β-Si3N4(0001) slab with 6.0 NH2 and 6.0 NH surface sites per nm², reaction N-Zr(NH2)2(NMe2)* + NH3 → N-Zr(NH2)3* + HNMe2 (co-reactant's ligand exchange; following N-H* + Zr(NMe2)4 → N-Zr(NMe2)3* + HNMe2 and then N-Zr(NMe2)3* + NH3 → N-Zr(NH2)(NMe2)2* + HNMe2 and then N-Zr(NH2)(NMe2)2* + NH3 → N-Zr(NH2)2(NMe2)* + HNMe2; the grafted Zr is bonded to one N, one NH and one NH2 of the surface), periodic cell with a 1.50 nm² cross section by transition-state theory on rev-vdW-DF2//r2SCAN+rVV10 (remark: r2SCAN+rVV10 missed its lab check on barriers; the products lie above the transition state) → log_10 k(300 °C) for barrier crossing by the adsorbed reactant (k in s⁻¹) 6.4, log_10 k(400 °C) for barrier crossing by the adsorbed reactant (k in s⁻¹) 7.3
hydrogen-terminated germanium (111) with one Ge-H bond per top-layer atom, etch step (*Ge)GeHCl2 → *GeH + GeCl2(g) (GeCl2 leaving), periodic slab with a lateral area of 1.25 nm² by transition-state theory on HSE06-D3(BJ)//r2SCAN+rVV10 (remark: r2SCAN+rVV10 missed its lab check on barriers) → log10 of the first-order rate constant (s⁻¹) for crossing the reaction barrier at 25 °C -15.7, log10 of the first-order rate constant (s⁻¹) for crossing the reaction barrier at 250 °C -3.4, log10 of the first-order rate constant (s⁻¹) for crossing the reaction barrier at 600 °C 3.1
α-cristobalite SiO2(101) at a hydroxyl coverage of 4.9 nm⁻² (one OH per silanol Si), reaction O-H* + GeCl4 + NH3 → O-GeCl3* + NH3·HCl (first ligand exchange), periodic cell with a 1.63 nm² cross section by transition-state theory on rev-vdW-DF2//r2SCAN+rVV10 (remark: r2SCAN+rVV10 missed its lab check on barriers; the products lie above the transition state) → log_10 k(100 °C) for barrier crossing by the adsorbed reactant (k in s⁻¹) 8.5, log_10 k(200 °C) for barrier crossing by the adsorbed reactant (k in s⁻¹) 9.0, log_10 k(300 °C) for barrier crossing by the adsorbed reactant (k in s⁻¹) 9.3, log_10 k(400 °C) for barrier crossing by the adsorbed reactant (k in s⁻¹) 9.5
Ta(110) with its terrace covered by 7.3 F per nm², etch step *TaO + *F → TaOF(g) (the Ta is an adatom, and takes F from the terrace), lateral cell area of 1.23 nm² by transition-state theory on rev-vdW-DF2//r2SCAN+rVV10 (remark: not checked against measurements; the products lie above the transition state) → base-10 logarithm of the rate constant over the barrier, in s⁻¹, at 25 °C 6.3, base-10 logarithm of the rate constant over the barrier, in s⁻¹, at 250 °C 9.4, base-10 logarithm of the rate constant over the barrier, in s⁻¹, at 600 °C 11.0
stepped silicon (001)-(2×1) surface, rebonded SB edge structure, all other surface sites capped by H, reaction GeH3Cl(g) → GeH3* + Cl* (dissociative adsorption) at two neighbouring rebonded atoms at a step's foot (bare Si and bare Si), 4.73 nm² slab cell by transition-state theory on HSE06-D3(BJ)//r2SCAN+rVV10 (remark: r2SCAN+rVV10 missed its lab check on barriers; a lower path may exist) → base-10 logarithm of the rate constant (s⁻¹) at 1000 °C, with the adsorbed state as the initial state 12.0
fluorinated rutile SnO2(110) slab with a terminal F density of 4.7 nm⁻² and a bridging F density of 4.7 nm⁻², etch step *SnF2 + HCl(g) → *SnF2-Cl + H (on 1 O) (HCl splitting its H-Cl bond), Sn site with starting neighbours O 2.02, O 2.02, O 2.03, O 2.03, F 2.08, F 2.08 Å, cell area 1.29 nm² by transition-state theory on rev-vdW-DF2//r2SCAN+rVV10 (remark: not checked against measurements; may be too low, as electrons may enter the slab's coarsely sampled conduction band; sensitive to the slab's thickness) → log10 of the forward rate constant (s⁻¹) at 25 °C, starting from the adsorbed reactant -11.3, log10 of the forward rate constant (s⁻¹) at 250 °C, starting from the adsorbed reactant -2.0, log10 of the forward rate constant (s⁻¹) at 600 °C, starting from the adsorbed reactant 2.9
hydrogen-passivated Si0.5Ge0.5(100)-2×1 surface with a single H bonded to every dimer atom, etch step (*Si)Ge(OH)3 + H2O(g) + H2O(g) → *SiH + Ge(OH)4(g) + H2O(g) (H2O breaking the last Ge-Si back bond, with a second H2O as the proton's relay; once the site has reacted with 2 H2O), Ge center with bond distances of 1.78, 1.79 and 1.80 Å to O and 2.40 Å to Si before reaction, 2.40 Å bond cleaved, 1.22 nm² simulation cell by transition-state theory on HSE06-D3(BJ)//r2SCAN+rVV10 with a ωB97M-V cluster correction (remark: r2SCAN+rVV10 missed its lab check on barriers; one random arrangement of the alloy; the relay never takes the proton) → log10 of the forward rate constant (s⁻¹) at 25 °C, starting from the adsorbed reactant -22.3, log10 of the forward rate constant (s⁻¹) at 250 °C, starting from the adsorbed reactant -7.5, log10 of the forward rate constant (s⁻¹) at 600 °C, starting from the adsorbed reactant 0.3
clean GaAs(110), reaction AlMe3 → AlMe2* + Me* (dissociative adsorption), 1.35 nm² slab cell by transition-state theory on r2SCAN+rVV10 (remark: this method missed its lab check on barriers) → base-10 logarithm of the rate constant (s⁻¹) at 100 °C, with the adsorbed state as the initial state 9.5, base-10 logarithm of the rate constant (s⁻¹) at 200 °C, with the adsorbed state as the initial state 10.2, base-10 logarithm of the rate constant (s⁻¹) at 300 °C, with the adsorbed state as the initial state 10.7, base-10 logarithm of the rate constant (s⁻¹) at 400 °C, with the adsorbed state as the initial state 11.0
hydroxylated α-Al2O3(0001), with 15.3 bridging OH per nm², reaction O-H* + (O)2Si(OEt)2* → (O)3Si(OEt)* + EtOH (later ligand exchange; following O-H* + Si(OEt)4 → O-Si(OEt)3* + EtOH and then O-H* + O-Si(OEt)3* → (O)2Si(OEt)2* + EtOH; the grafted Si is bonded to two O of the surface), 1.37 nm² cell by transition-state theory on HSE06-D3(BJ)//r2SCAN+rVV10 (remark: r2SCAN+rVV10 missed its lab check on barriers) → log10 of the first-order rate constant for barrier crossing in 1/s at 100 °C -2.0, log10 of the first-order rate constant for barrier crossing in 1/s at 200 °C 1.2, log10 of the first-order rate constant for barrier crossing in 1/s at 300 °C 3.2, log10 of the first-order rate constant for barrier crossing in 1/s at 400 °C 4.7